DFT results

## orthorhombic MgPd<sub>5</sub>Ga<sub>2</sub> (#69)
r2SCAN meta-GGA results
density of electronic states g(E) within roughly 0.4 eV on either side of the Fermi level: 0.342 states/eV per atom

## fcc iron (#225), substitutional Co atom (Co<sub>Fe</sub>), 3.7% Co doping
DFT (PBEsol) results
density of electronic states g(E) within roughly 0.4 eV on either side of the Fermi level: 1.582 states/eV per atom
spin polarization ratio near the Fermi energy: 0.85 %
total magnetization of the cell: 0.449 μ_B
maximum local spin moment: 0.543 μ_B

## Ag14GaSn (Amm2), neutral Ag vacancy (site 4 of 7), 32-atom cell
HISS results
density of electronic states g(E) within roughly 0.4 eV on either side of the Fermi level: 0.242 states/eV per atom

## hexagonal Ba<sub>3</sub>Ga<sub>2</sub>Al<sub>3</sub> (#194), In atom occupying a Ga lattice site (In<sub>Ga</sub>), on 1 of 8 sublattice sites
DFT-LDA results
density of electronic states g(E) within roughly 0.4 eV on either side of the Fermi level: 0.493 states/eV per atom

## cubic TaW<sub>2</sub>Mo (#225), neutral W vacancy (V<sub>W</sub>), periodic cell with 32 atoms
r2SCAN meta-GGA results
density of electronic states g(E) within roughly 0.4 eV on either side of the Fermi level: 0.541 states/eV per atom

## tetragonal dihafnium silicide (#140), Pd atom occupying a Si lattice site (Pd<sub>Si</sub>), 25% Pd doping
DFT (PBEsol) results
density of electronic states g(E) within roughly 0.4 eV on either side of the Fermi level: 0.709 states/eV per atom

## monoclinic Au<sub>4</sub>Ag<sub>2</sub>Cd<sub>3</sub> (#12)
r2SCAN+SOC results
density of electronic states g(E) within roughly 0.4 eV on either side of the Fermi level: 0.306 states/eV per atom

## TaMoSe4 (Pmma), S substituting for Se (next to 2 Mo and 1 Ta), 1 in 16
rev-vdW-DF2 results
density of electronic states g(E) within roughly 0.4 eV on either side of the Fermi level: 0.554 states/eV per atom